Formula  System  Method  Remark  Result
reaction [Si(C2H3O2)(OH)3] + H2O ⇌ [Si(C2H3O2)(OH)4]⁻ + H⁺ in aqueous solution  ligand, in any protonation state: acetate  ωB97M-V/SMD//B3LYP-D4 with no outer waters and a literature proton hydration energy  this method missed its lab check; the method's mean absolute error on like measurements is 4.1 log units  pKa at 25 °C 7.7; standard Gibbs energy of reaction at 25 °C 44.2 kJ/mol
amorphous indium zinc oxide (In:Zn = 5:1 in atomic ratio) with interstitial oxygen  at a site where it rests at charge 0 as a peroxide ion, with O bonded to In at 2.19 Å, In at 2.26 Å, In at 2.37 Å, and O bonded to In at 2.18 Å, Zn at 2.20 Å, In at 2.23 Å  HSE06 (relaxed in HSE06)  a learned potential made the glass; not checked against measurements, and a related check on crystals missed; one site in one model  transition level above valence band (0/-2) 1.40 eV